Computed values

Au-segregated Mo(001)/TiN(001) coincidence interface, energetically preferred site, 0.79 nm² of interface per solute atom, 8:9 surface cells matched at 45°, mismatch strain of -0.7% and -0.7% taken up by TiN by DFT (r2SCAN) (remark: an idealized interface, with no sites tried inside the TiN) -> closest Au-Ti separation at the solute atom 2.61 Å, closest Au-Mo separation at the solute atom 2.73 Å, closest Au-N separation at the solute atom 3.34 Å, Bader partial charge of the Au impurity atom -1.28 e, V_Vor(Au solute) 16.4 Å3